Calculated properties

Task: estimate the harmonic transition-state theory on r2SCAN+rVV10//rev-vdW-DF2 result for the reaction Ru(CH2CHCHCH2)(PhEt)* → Ru(CH2CHCHCH)(PhEt)* + H* on Ru(10-15) precovered with 5.9 CO per nm² (1.69 nm² cell, PhEt: ethylbenzene) (remark: the same calculation in rev-vdW-DF2 missed its lab check on clean surfaces' barriers; any barrier to entering the layer is left out; may be too fast, as any rise to the separated fragments isn't counted).
Answer: log10 of the reaction probability per collision from the gas (300 °C, if the layer doesn't block it) 0.0

Task: estimate the ωB97M-V/SMD//B3LYP-D4 result for the first transition state in the aqueous cleavage of the In-N bond of In(OH)2(H2O)-NHIn(OH)2(H2O) (a cluster model of InN) by H2O2 (keeping its O-O bond) (3 further explicit waters, etchant at 1 mol/L, a path on which the metal first binds the new group; at this point: In-O forms and H transfer).
Answer: In-N Wiberg bond order (bond to the leaving group) 0.45 and In-O Wiberg bond order (forming bond) 0.24

Q: What does DFT-HSE06 give for N on O's site next to Y on Zr's site in HfZrO4 (space group Pc) (polar orthorhombic phase, Hf and Zr in alternate (001) planes, charge +1, spin 1/2, on the O site with 2 Hf and 1 Zr at a mean 2.11 Å, about C1 symmetry, nucleus: Hf with 6 O at 2.07 to 2.29 Å and 1 N at 2.23 Å, 2.23 Å from the atom with the most spin) (remark: the isotropic part lacks core polarization)?
A: The isotropic ¹⁷⁷Hf hyperfine coupling a is 6.98 MHz and the axial ¹⁷⁷Hf hyperfine coupling b (A∥ = a + 2b) is 4.00 MHz.

Task: estimate the DFT-r2SCAN result for an O atom (bonded to 2 In and 2 Zn; 3.25 Å from the defect) at interstitial H (charge -1; as a hydroxyl; nearest metals Ga at 2.3 Å, Zn at 2.4 Å, In at 2.7 Å, Zn at 2.8 Å and In at 2.9 Å) in amorphous 5:1:3 indium-gallium-zinc oxide (remark: such values missed their lab check; a learned potential made the glass; it may ionize in a larger cell; metals trap two of the electrons, and in HSE06 such forms are almost never as stable as charge +1; includes a lasting rearrangement of the glass).
Answer: quadrupole coupling C_Q of ¹⁷O -2.77 MHz and field-gradient asymmetry η 0.70

Task: estimate the r2SCAN ΔSCF on r2SCAN+rVV10 geometries result for a C atom (in C5H8N2; bonded to 2 N, and to O of the surface) of reacted 1,3-dimethylimidazol-2-ylidene (turned into C5H8N2O (with O from the slab, with no bond to the surface)) on clean (111) surface of Cu₂O (coverage 0.81 × 10¹⁴ cm⁻²) (remark: not checked against measurements; another termination may be more stable; the surface is metastable, as it has a lower form; includes a rearrangement of the slab; other products may be lower).
Answer: initial-state part of the C 1s shift (relative to C bonded to 2 N in gaseous IMe) 4.92 eV

Q: What does PBEsol ΔSCF on r2SCAN+rVV10 geometries give for a surface Zn atom (bonded to 3 O, and to O of the adsorbate; 1.4 Å below the adsorbate-free surface's top heavy atom; one of 2 alike) beside the adsorbed product of the step OH* + HCOOH → O2CH* + H2O on hydroxylated wurtzite ZnO(0001), with 5.6 bridging OH per nm² (coverage 0.92 per nm²) (remark: the slab has an unscreened polarization field; the slab's own field lowers the top's lines by roughly 0.2 eV against the substrate's; the product may have lower forms)?
A: The core-level Zn 2p3/2 binding-energy shift (relative to the substrate's own line) is 0.17 eV.

Q: What does rev-vdW-DF2//r2SCAN+rVV10 give for the reaction SiH2Cl2 → SiH2Cl* + Cl* (dissociative adsorption) on bare monoclinic-phase ZrO₂(1̄11) (1.33 nm² supercell) (remark: not checked against measurements)?
A: The adsorption energy before reaction (negative if bound) is -1.25 eV, the reaction energy (from the separated reactants to the product) is -1.96 eV and the reaction energy (from the separated reactants to the product, at the best site found) is -2.32 eV.

Task: estimate the r2SCAN ΔSCF on r2SCAN+rVV10 geometries result for a C atom (in C12H33HfN4; bonded to 3 H and N; one of 4 alike) of reacted Hf(NEtMe)4 (turned into C12H33HfN4 (with H from the slab, on O)) on amorphous Al2O3 with 7.2 OH per nm² (coverage 0.45 per nm²) (remark: not checked against measurements; one small patch, and a learned potential made the glass; the surface is metastable, as it has a lower form; other products may be lower).
Answer: core-level C 1s binding-energy shift (relative to C bonded to 3 H and N in gaseous Hf(NEtMe)4, a mean over 4 such atoms) -0.16 eV, initial-state part of the C 1s shift (relative to C bonded to 3 H and N in gaseous Hf(NEtMe)4, a mean over 4 such atoms) 0.52 eV and final-state (screening) part of the C 1s shift (relative to C bonded to 3 H and N in gaseous Hf(NEtMe)4, a mean over 4 such atoms) -0.68 eV

Q: What does HSE06 at r2SCAN's lattice give for nitrogen at a substitutional site complexed with hydrogen in an interstitial position in diamond (C) (trigonal C_3v center, charge q = +1)?
A: The bond length H-N (at the defect) is 1.071 Å.

Q: What does DFT-r2SCAN give for interstitial In near the a-Al₂O₃/a-InGa₃Zn₂O₈ interface (5.7 Å into the amorphous InGa3Zn2O8 from interface 2, bonded to 6 O at charge +3, bonded to 1 In + 3 O at charge +1, Fermi level at the VBM of amorphous InGa3Zn2O8, against tetragonal In) (remark: one site in one model; not checked against measurements)?
A: The formation energy (charge +1) is -1.38 eV.

Q: What does DFT-HSE06 give for an O vacancy in the interfacial region between HfO₂ and the In-terminated InP(001) substrate (2.1 Å into the amorphous HfO2 from interface 1, the upper cation-terminated (001) face of InP against HfO2, at a site bonded to 3 Hf) (remark: one site in one model; one charge is only metastable; includes a wider rearrangement of the stack; not converged with the cell's size; a lower structure may be missing; this method missed its lab check)?
A: The transition level above valence band of InP (+2/+1) is 4.16 eV, the transition level below conduction band of InP (+2/+1) is -2.84 eV, the transition level above valence band of amorphous HfO2 (+2/+1) is 5.88 eV and the transition level below conduction band of amorphous HfO2 (+2/+1) is -0.33 eV.

Task: estimate the DFT-PBEsol result for the band of the bend of OH bonded to Si (mixed with the motion of the slab's own bonds; one mode per cell) at the reacting site before the step O-HfCl3* + H2 → O-HfHCl2* + HCl (earlier: HfCl4 binds at O-H and loses Cl as HCl) on SiO₂(101) (α-cristobalite, 4.9 single silanols/nm²) (cell area 1.6 nm²) (remark: such values missed their lab check in r2SCAN+rVV10; less sure, as it couples to atoms that were held).
Answer: harmonic wavenumber 837 cm-1